Simulation summary

crystal	space group	functional	result
ordered Rb$_{1.5}$K$_{0.5}$MgH$_4$	P$\bar{3}$m1, No. 164	r²SCAN shifted to the HSE06 gap	long-wavelength refractive index 1.60; electronic part of the relative permittivity (ε$_{el}$) 2.57; index of refraction n for 589 nm light 1.64; zero-frequency electronic birefringence Δn(0) 0.004; birefringence (λ = 589 nm) 0.004; Abbe number 23
Hg$_{11}$Ga$_4$As$_4$Br$_{16}$	C2/m, No. 12	r²SCAN+rVV10 shifted to the HSE06 gap	long-wavelength refractive index 2.35; electronic part of the relative permittivity (ε$_{el}$) 5.51; index of refraction n for 589 nm light 2.68; zero-frequency electronic birefringence Δn(0) 0.431; birefringence (λ = 589 nm) 0.909; photon energy hν at the 1 per micron onset of direct absorption 2.26 eV